compound & symmetry & system & functional & remark & result \\
\hline
the reaction SiH2I2* → SiH2I* + I* on Si-terminated MnP-type RhSi(011) (axes b < a < c) precovered with 4.4 CH2CHCH2 per nm² & - & 1.58 nm² cell & r2SCAN+rVV10//rev-vdW-DF2 & the same calculation in rev-vdW-DF2 missed its lab check on clean surfaces' barriers; the layer rearranges into a higher form than its reference, and a lower one may exist; a lower path may have been missed; the saddle is mainly another motion than the bond's breaking & forward barrier E$_a$,fwd, referenced to the adsorbed reactant 1.88 eV; E$_a$,rev (from separately adsorbed products) 2.46 eV; apparent activation energy relative to the gas-phase reactant 1.36 eV \\
gaseous AlI & - & name: aluminium monoiodide & binary-encounter-Bethe (BEB) theory on Hartree-Fock orbitals with an ωB97M-V threshold & this method missed its lab check & maximum total electron-impact ionization cross section 9.44 Å² \\
Ti (titanium) & P6$_3$/mmc & vacancy-assisted Ru migration, substitutional on the Ti site, paired with V_Ti & RPBE on r2SCAN geometries & not checked against measurements; a lower path may be missing & activation energy for migration within the (001) plane 0.65 eV; energy of the highest solute–vacancy exchange transition state above the lowest-energy solute–vacancy pair 0.65 eV \\
P-4m2 phase of GaAlAs$_2$ in which beryllium substitutes for 12.5% of the aluminum atoms (1.4×10²¹ dopants per cm³) & - & ordered alloy, periodically repeated neutral dopants, lattice constants fixed at the undoped r2SCAN values, no SOC & DFT (r2SCAN) & not checked against measurements & valence band maximum relative to the Fermi level 0.286 eV; Fermi level position below the conduction band minimum 1.675 eV \\
In-Ga-Zn oxide (amorphous, 4:1:1 metal atomic ratio) & - & O atom (bonded to 3 In; 3.13 Å from the defect) at an O vacancy holding one H (charge -1; as H on metal; the missing O was bonded to 4 In; nearest metals In at 1.6 Å, In at 2.0 Å, In at 2.3 Å, In at 2.7 Å and In at 3.8 Å) & HSE06 on r2SCAN geometries & such values missed their lab check; a learned potential made the glass; it may ionize in a larger cell; metals trap two of the electrons, and in HSE06 such forms are almost never as stable as charge +1 & nuclear quadrupole coupling constant C_Q of ¹⁷O 5.30 MHz \\
IrSi (iridium monosilicide) & Pnma & MnP-type, b < a < c, uniaxial tension along [001], all other stress components relaxed & DFT (PBEsol) & - & Cauchy stress at 15% tensile strain 24.2 GPa; Cauchy stress at 16.2% tensile strain 24.5 GPa; Cauchy stress at 16.9% tensile strain 24.2 GPa \\
MeCpRh(CHD)/H$_2$ thermal ALD of Rh on Rh(100) & - & doses: 10 Pa for 2 s then 100 Pa for 10 s, with 5 s purges, chd: 1,3-cyclohexadiene & a mean-field microkinetic model on optB88-vdW//rev-vdW-DF2 (worse than guessing on published processes) & this model missed its lab check; the model has no sink for the precursor's carbon, so any that stays limits growth; self-limited growth, with solid C favoured & net GPC (Rh, 200 °C) 0.31 atoms/nm²; net GPC (Rh, 300 °C) 0.77 atoms/nm²; net GPC (Rh, 400 °C) 0.63 atoms/nm² \\
amorphous In-Zn oxide (In:Zn = 5:1) & - & O atom (bonded to 4 In; 3.94 Å from the defect) at an O vacancy (charge +2; the missing O was bonded to 2 In and 2 Zn; nearest metals Zn at 2.3 Å, In at 2.4 Å, In at 2.4 Å, Zn at 2.7 Å and In at 3.8 Å) & LAK on r2SCAN geometries & such values missed their lab check; a learned potential made the glass & nuclear quadrupole coupling constant C_Q of ¹⁷O 2.36 MHz \\
In-Ga-Zn oxide (amorphous, 3:2:1 metal atomic ratio) & - & O atom (bonded to 2 In, 1 Ga and 1 Zn; 3.15 Å from the defect) at an O vacancy (charge 0; the missing O was bonded to 2 In and 2 Ga; nearest metals Ga at 1.7 Å, Ga at 1.8 Å, In at 2.0 Å, In at 2.4 Å and In at 3.5 Å) & LAK on r2SCAN geometries & such values missed their lab check; a learned potential made the glass; includes a lasting rearrangement of the glass & nuclear quadrupole coupling constant C_Q of ¹⁷O 2.71 MHz \\
aqueous cleavage of the Si-O bond of Si(OH)F2-OH by HF2⁻ with NH4⁺ & - & 3 additional explicit water molecules, 1 M preassociated etchant, associative pathway & r2SCAN-D4/SMD//B3LYP-D4 & this method missed its lab check; the change with temperature is unreliable & lg(k/s⁻¹) per bond from Eyring theory at 80 °C and c(preassociated etchant) = 1 mol/L 7.7 \\
Hf(MeCp)2(CH3) adsorbed on Si-terminated HfSi(210) (axes b < c < a) & - & - & rev-vdW-DF2 & - & net Bader charge of the adsorbate -0.08 e; adsorption-induced work function shift Δφ for a surface area of 2.14 nm² per adsorbate -0.71 eV; maximum harmonic vibrational wavenumber of the adsorbate 3183 cm⁻¹ \\
the reaction (Cp)* → cyclo[CCHCHCHCH]* + H* on Mo/Si-terminated tetragonal MoSi2(110) & - & - & rev-vdW-DF2 & this method missed its lab check & forward barrier E$_a$,fwd, referenced to the adsorbed reactant 0.89 eV \\
reaction Co(tmeda)Cl* → CoCl* + tmeda* on Co/Si-terminated CoSi(100) & - & tmeda: tetramethylethylenediamine & harmonic transition-state theory on RPBE//rev-vdW-DF2 & - & log₁₀ of the forward rate constant k$_f$ (s⁻¹) at 200 °C 11.1; log₁₀ of the forward rate constant k$_f$ (s⁻¹) at 300 °C 11.6; log₁₀ of the forward rate constant k$_f$ (s⁻¹) at 400 °C 11.9; lg(k$_{rev}$/s⁻¹) at 300 °C, site-normalised, unit coverages 11.4 \\
OH-terminated α-cristobalite SiO$_2$(101) with 4.9 OH nm⁻² as single silanols & - & reaction O-Zr(NEtMe)2(OH)* + H2O → O-Zr(NEtMe)(OH)2* + HNEtMe (co-reactant's ligand exchange; following O-H* + Zr(NEtMe)4 → O-Zr(NEtMe)3* + HNEtMe and then O-Zr(NEtMe)3* + H2O → O-Zr(NEtMe)2(OH)* + HNEtMe; the grafted Zr is bonded to one O and one OH of the surface), simulation box cross-sectional area: 1.63 nm2 & r2SCAN+rVV10 & - & slab HOMO energy vs. vacuum before reaction -5.06 eV; slab ε$_{LUMO}$ referenced to the vacuum level (before reaction) -1.35 eV; outward dipole moment of the cell at the transition state relative to the unreacted surface 0.46 e Å \\
anatase titanium(IV) oxide & I4$_1$/amd & Al at the Ti position next to N at the O position, net charge +1, electron spin 1/2, roughly Cs local symmetry & PBEsol on HSE06 geometries & - & total spin population on the Al atoms 0.00 electrons; total spin population on the N atoms 0.56 electrons; total spin population on the O atoms 0.37 electrons; total spin population on the Ti atoms 0.07 electrons \\
MoC (molybdenum monocarbide) & P$\bar{6}$m2 & (11$\bar{2}$0) cleavage, WC prototype, cleavage across a 1.46 Å interplanar gap, each surface terminated by both Mo and C & RPBE on rescaled r2SCAN geometries & not checked against measurements & relaxed work of separation W$_{sep}$ in the 1×1 surface cell (both surfaces combined) 6.14 J m-2; rigid W$_{sep}$ (both faces together, unrelaxed) 7.08 J m-2; maximum traction under rigid separation (estimated at the r2SCAN peak-traction opening) 55.5 GPa \\
amorphous Ga-Zn-O with Ga:Zn = 1:2 & - & O atom (bonded to 2 Ga and 1 Zn; 2.88 Å from the defect) at an O vacancy holding two H (charge +2; as one H on metal and a hydroxyl; the missing O was bonded to 4 Zn; nearest metals Zn at 1.8 Å, Zn at 1.9 Å, Zn at 2.1 Å, Zn at 2.4 Å and Zn at 3.4 Å) & LAK on r2SCAN geometries & such values missed their lab check; a learned potential made the glass & nuclear quadrupole coupling constant C_Q of ¹⁷O 5.08 MHz \\
amorphous Ga-Zn-O with Ga:Zn = 2:1 & - & O atom (bonded to 2 Ga and 2 Zn at 1.88 to 2.16 Å), undefected host, quenched structure no. 5 & LAK on r2SCAN geometries & such values missed their lab check; a learned potential made the glass & nuclear quadrupole coupling constant C_Q of ¹⁷O 3.41 MHz \\
rock-salt ZnO with 1 Be for Zn in 16 formula units & - & stress-free, space group R3m & r2SCAN+rVV10 & not checked against measurements & proportion of the valence band edge derived from oxygen states 0.68; proportion of the valence band edge derived from zinc states 0.32; Zn contribution to the conduction band minimum 0.60; O contribution to the conduction band minimum 0.38 \\
the aqueous cleavage of the Si-O bond of Si(OH)3-OSi(NH2)3 (a cluster model of silicon oxynitride) by HF with H3O⁺ & - & 3 further explicit waters, etchant at 1 mol/L, its parts already together, associative path & PBE0-D3(BJ)/SMD//B3LYP-D4 & this method missed its lab check & relative Gibbs energy of the pre-reactive complex (25 °C, separated reactants as zero) -42.9 kJ mol⁻¹; G(TS1) − G(separated reactants) for Si–F formation at 25 °C -0.5 kJ mol⁻¹; Gibbs free energy change for forming the intermediate adduct from the separated reactants at 25 °C -33.7 kJ mol⁻¹; free-energy change from the separated reactants to the second transition state (Si–O bond scission accompanied by hydrogen transfer) at 25 °C -8.1 kJ mol⁻¹; Gibbs free energy of the product complex relative to the separated reactants at 25 °C -48.1 kJ mol⁻¹ \\
Ir-doped Σ9 (114)[1$\bar{1}$0] symmetric tilt grain boundary in bcc Mo & - & Mo substitutional site, 1.5 Å off the boundary plane, 1 solute/0.84 nm² & DFT (r2SCAN) & this method missed its lab check & ΔE$_{seg}$ (bulk Mo substitutional reference, negative = exothermic segregation) -1.03 eV \\
the reaction Al(C2H5)3* → Al(C2H5)2* + C2H5* on Al-terminated Al3Ta(110) precovered with 7.2 Cl per nm² & - & 1.4 nm² cell & optB88-vdW//rev-vdW-DF2 & the same calculation in rev-vdW-DF2 missed its lab check on clean surfaces' barriers; the surface itself rearranges; the layer rearranges into a lower form than its reference; the barrier may be far too high, as the path may not begin at the reactant's lowest pose; counts from the reactant's rearranged layer; the top may be too high, as its layer is in a higher form than the reactant's; may include a further rebuilding of the surface & forward barrier E$_a$,fwd, referenced to the adsorbed reactant 0.58 eV \\
4H-carborundum & P6$_3$mc & Sc at the Si position next to a vacant C site, 4H polytype, charge 0, spin 1/2, on the hexagonal site of C and the quasi-cubic site of Si, about Cs symmetry, nucleus: Si with 4 C at 1.88 to 1.89 Å, 6.28 Å from the atom with the most spin, mean of 2 alike & r2SCAN on HSE06 geometries & the isotropic part lacks core polarization & ²⁹Si isotropic hyperfine coupling constant -15.4 MHz; ²⁹Si dipolar hyperfine coupling T (A∥ = a$_{iso}$ + 2T) -1.27 MHz \\
slab of Pca2_1 Hf$_{0.5}$Zr$_{0.5}$O$_2$(111) in contact on both sides with the (111) surface of short-circuited platinum electrodes & - & 6 cation planes thick, ordered alloy, fcc Pt strained to fit the film, abrupt single-domain model, polarization counted from cubic fluorite, with 1/2 O removed for each outermost cation at its top interface, polarized toward the top interface & PBEsol with a finer k-mesh on r2SCAN+rVV10 geometries & not checked against measurements; an electrode reconstructed; an electrode reconstructed in the reference capacitor; includes any change in the interface's reconstruction & ΔE vs. stoichiometric interface (ref. O$_2$, 0 K, no correction) 2.36 eV per O removed \\